Computed values

Task: estimate the rev-vdW-DF2 result for CH3NH2* → CH3* + NH2* on Co/Si-terminated CoSi(100) (remark: not checked against measurements).
Answer: reaction energy (each species adsorbed separately) -0.37 eV

Q: What does r2SCAN+rVV10//rev-vdW-DF2 give for dissociation of adsorbed SiH2Cl2 into SiH2Cl* and Cl* on Si-terminated CoSi2(111) (remark: not checked against measurements)?
A: The reaction energy (each species adsorbed separately) is -0.97 eV.

Q: What does RPBE//rev-vdW-DF2 give for BN* → B* + N* on Ru(10-15) (remark: not checked against measurements)?
A: The reaction energy (each species adsorbed separately) is 0.11 eV.

Task: estimate the r2SCAN+rVV10 result for the reaction Si-O + H2O → Si-OH + H-O of one molecule with one Si-O bond in non-crystalline SiOₓ of composition x = 1.75 (Si40O70 cell) (at one 1.62 Å bond picked as typical, with the attacked Si bonded to 4 O, and the leaving O to 2 Si at an angle of 127° to the bond) (remark: this method missed its lab check on reaction energies; the glass is a bond-switching model).
Answer: reaction energy (from the free gas and the empty glass, negative if favourable) 0.53 eV

Task: estimate the RPBE//r2SCAN+rVV10 result for the reaction O-InMe2* + NH2 → O-InMe(CH2)* + NH3 (hydrogen abstraction by a radical; following O-H* + InMe3 → O-InMe2* + CH4; the grafted In is bonded to one O and one OH of the surface) on α-cristobalite SiO2(101) with 4.9 single silanols per nm² (1.63 nm² cell) (remark: not checked against measurements).
Answer: reaction energy (from the separated reactants to the separated products) -0.26 eV, reaction energy (from the separated reactants to the adsorbed products, before desorption) -0.18 eV and desorption energy of the gaseous product -0.07 eV

Task: estimate the r2SCAN+rVV10//rev-vdW-DF2 result for the reaction Ni(tmeda)Cl2* + SiH3* → Ni(tmeda)Cl* + SiH3Cl* on Ni-terminated δ-Ni2Si(100) (axes b < a < c) (tmeda: tetramethylethylenediamine) (remark: this method puts whole depositions too far uphill).
Answer: reaction energy (each species adsorbed separately) -0.74 eV

Task: estimate the r2SCAN+rVV10//rev-vdW-DF2 result for CH2CO* dissociation to CHCO* + H* at the (110) surface of tungsten (remark: not checked against measurements).
Answer: reaction energy (each species adsorbed separately) -0.88 eV

Task: estimate the optB88-vdW//rev-vdW-DF2 result for the reaction SiI2OC(CH3)(CHC(CH3)(O))* → acac* + SiI2* on Ni/Si-terminated NiSi(111) (acac: acetylacetonate) (remark: not checked against measurements; the surface itself rearranges; a bond is so stretched that an adsorbate may be little more than its pieces).
Answer: reaction energy (each species adsorbed separately) -0.19 eV

Q: What does rev-vdW-DF2//r2SCAN+rVV10 give for the reaction O-H* + Ru(tmm)(CO)3 → O-Ru(CO)3(tmm·H)* (Ru(tmm)(CO)3 = tricarbonyl(trimethylenemethane)ruthenium) at a full inhibitor layer of 3-hexyne (bound by hexyne + H* → C6H11*; 2.7 per nm²) on amorphous MoO3 with 4.1 OH per nm² (a model of molybdenum's native oxide) (1.46 nm² cell) (remark: not checked against measurements; one patch of a glass that a learned potential made)?
A: The reaction energy (from the separated reactants to the adsorbed products) is 0.58 eV.

Q: What does optB88-vdW//rev-vdW-DF2 give for the surface reaction AlF(ads) + H(ads) → Al(ads) + HF(ads) on Al-terminated Al3Ti(110) (remark: this method puts whole depositions too far uphill)?
A: The reaction energy (each species adsorbed separately) is 1.79 eV.

Task: estimate the r2SCAN+rVV10 result for the reaction SiH2Cl* → SiHCl* + H* (decomposition of an adsorbed fragment; the group's H moves to a surface Ge atom that is bonded to its site, and its Si atom bonds to a surface Ge atom that is bonded to its site) at neighbouring atoms of two dimers in one row (Ge-SiH2Cl and Ge-Cl) on clean Ge(001)-(2×1) apart from the reaction site (2.56 nm² cell) (remark: not checked against measurements; a state with two lone dangling bonds may have a lower, spin-polarized form).
Answer: reaction energy 0.17 eV

Task: estimate the rev-vdW-DF2//r2SCAN+rVV10 result for the etch step *MoOCl3 + *Cl → MoOCl4(g) (the Mo is an adatom, and takes Cl from the terrace) on Mo(110) with 3.6×10¹⁴ Cl/cm² on its terrace (1.12 nm² cell) (remark: not checked against measurements; its electronic state is in doubt).
Answer: reaction energy (to the separated products) 6.63 eV and reaction energy (to the adsorbed product in its lowest form found) 0.60 eV

Q: What does HSE06-D3(BJ)//r2SCAN+rVV10 give for the etch step (*Ge)GeH3 + H(g) → *Ge• + GeH4(g) (H• breaking the last Ge-Ge back bond; once the site has reacted with 2 H2) on Si0.5Ge0.5(100)-(2×1), with one H on each dimer atom (1.22 nm² cell) (remark: not checked against measurements; one random arrangement of the alloy)?
A: The reaction energy (from the separated reactants to the separated products) is -1.18 eV.

Q: What does r2SCAN+rVV10//rev-vdW-DF2 give for the elementary step *CH3O → *HCHO + *H on the Si/Ti-terminated (131) facet of TiSi2 (C54 structure, a < b < c) (remark: not checked against measurements)?
A: The reaction energy (each species adsorbed separately) is 0.45 eV.

Q: What does r2SCAN+rVV10 give for the reaction [C2H5O]* + HfCl4 → Cl* + [C2H5O]HfCl3 at a full inhibitor layer of ethanol (bound by EtOH + OH* → C2H5O* + H2O; 4.1 per nm²), less one molecule per cell, on OH-terminated amorphous TiO2 (4.1 OH nm⁻²) (1.46 nm² cell) (remark: not checked against measurements; in the adsorbed product the ligand only bridges to the surface; one patch of a glass that a learned potential made)?
A: The reaction energy (from the separated reactants to the adsorbed products) is -1.89 eV.

Task: estimate the RPBE//rev-vdW-DF2 result for the reaction Al(hfac)* → Al* + hfac* on Ir(111) (hfac: hexafluoroacetylacetonate) (remark: this method puts whole depositions too far uphill).
Answer: reaction energy (each species adsorbed separately) 1.58 eV